With r²SCAN+U, we obtain for FeAlO3 in No. 148 a shear modulus G of 118 GPa and a modulus of elasticity of 303 GPa.